DFT results

a-SiO$_2$ (4.1 OH/nm²), band of the O-C stretch of CH2 bonded to C and O (mixed with the C-C stretch of CH3 bonded to C; one mode per cell) at the reacting site after the step O-H* + SiMe3(OEt) → O-SiMe2(OEt)* + CH4, simulation cell of 1.5 nm² by rev-vdW-DF2 (remark: such values missed their lab check in r2SCAN+rVV10; one small patch, and a learned potential made the glass; the product may have lower forms) => harmonic wavenumber 1017 cm-1
a-InGaZnO$_4$ (6.9 OH/nm²), loss peak (mostly the antisymmetric N-C stretch of CH2 bonded to C and N) in the infrared difference spectrum (after less before, reacting groups only, field normal to the surface, 20 cm-1 line width) of the step O-H* + O-SiH2(NEt2)* → (O)2SiH2* + HNEt2 (earlier: SiH2(NEt2)2 binds at O-H and loses NEt2 as HNEt2), simulation cell of 1.2 nm² by r2SCAN+rVV10 (remark: such values missed their lab check in r2SCAN+rVV10; one small patch, and a learned potential made the glass; the product may have lower forms) => harmonic wavenumber 1178 cm-1
bare molybdenum (110) substrate, band of the umbrella of CH3 bonded to N (2 modes per cell) at the reacting site before the step NMe2* → NMe* + CH3* (earlier: NMe2 is adsorbed alone), simulation cell of 1.1 nm² by r2SCAN+rVV10 (remark: such values missed their lab check in r2SCAN+rVV10) => harmonic wavenumber (intensity-weighted mean) 1445 cm-1, harmonic wavenumber with D in place of H 1112 cm-1
wurtzite GaN (P6$_3$mc), (F$_{\mathrm{i}}$–Si$_{\mathrm{Ga}}$) defect complex, charge 0, Cs symmetry, local vibrational mode: the 3rd highest of 10 found about its light atoms by PBEsol at r2SCAN's lattice (remark: further local modes may be missing; may lie within the host's longitudinal optical band) => harmonic wavenumber 754 cm-1
bare Ru(0001), band of the C-H stretch of CH3 bonded to N (the 2nd highest in wavenumber of 4 such; 4 modes per cell) at the reacting site after the step Ti(NMe2)4 → Ti(NMe2)3* + NMe2*, 1.0 nm² cell by r2SCAN+rVV10 (remark: such values missed their lab check in r2SCAN+rVV10; the product may have lower forms) => harmonic wavenumber (intensity-weighted mean) 2962 cm-1, anharmonic wavenumber (Morse estimate) 2815 cm-1, harmonic wavenumber with D in place of H 2177 cm-1
β-Si$_3$N$_4$(10$\bar{1}$0) with 4.5 NH$_2$/nm² and 4.5 NH/nm², band of the rock of NH2 bonded to Si (the lower in wavenumber of 2 such; one mode per cell) at the reacting site after the step N-H* + Hf(NMe2)4 → N-Hf(NMe2)3* + HNMe2, simulation cell of 1.3 nm² by PBEsol (remark: such values missed their lab check in r2SCAN+rVV10; the product may have lower forms) => harmonic wavenumber 825 cm-1
H-covered Si(001)-2×1, band of the Si-B stretch of BH2 bonded to two Si (mixed with the wag of BH2 bonded to two Si; the higher in wavenumber of 2 such; one mode per cell) at the reacting site after the step BH3(g) + H* → BH2* + H2(g) (at a surface Si atom), 2.4 nm² cell by PBEsol (remark: other bonds also changed, which the equation doesn't show; the product may have lower forms) => harmonic wavenumber 650 cm-1
4H-SiC(0001):H (1 H per top Si), loss peak (mostly the Si-H stretch of SiH bonded to three C) in the infrared difference spectrum (after less before, reacting groups only, field normal to the surface, 20 cm-1 line width) of the step Si-H* + Hf(NMe2)4 → Si-Hf(NMe2)3* + HNMe2, simulation cell of 1.0 nm² by r2SCAN+rVV10 (remark: the product may have lower forms) => harmonic wavenumber 2186 cm-1
diamond-cubic Ge, (O$_{\mathrm{i}}$–N$_{\mathrm{Ge}}$) defect complex, at the measured lattice, charge +1, Cs symmetry, local vibrational mode: the 2nd highest of 5 by PBEsol => harmonic wavenumber (64-site cell, one k-point) 503 cm-1